Computed values

With r2SCAN meta-GGA, we obtain for a 2D sheet of Sc$_{2}$Pb$_{2}$S$_{5}$ an electron affinity of 5.6 eV. With r2SCAN meta-GGA, we obtain for GaAl$_{2}$P$_{3}$ (Cm, monoclinic) (remark: doubtful: it includes the strain energy of another functional's geometry) a ΔE relative to the Imm2 configuration of -0.287 meV atom⁻¹. Calculations on Ga$_{3}$AlAsP$_{2}$Sb (Amm2, orthorhombic) with WC (remark: doubtful: it includes the strain energy of another functional's geometry) yield an E$_{f}$ of -0.3 eV per atom. Calculations on ScB$_{2}$N$_{3}$ (P6$_{3}$/mcm, hexagonal) with DFT-LDA yield a computed band-gap energy of 0.8 eV.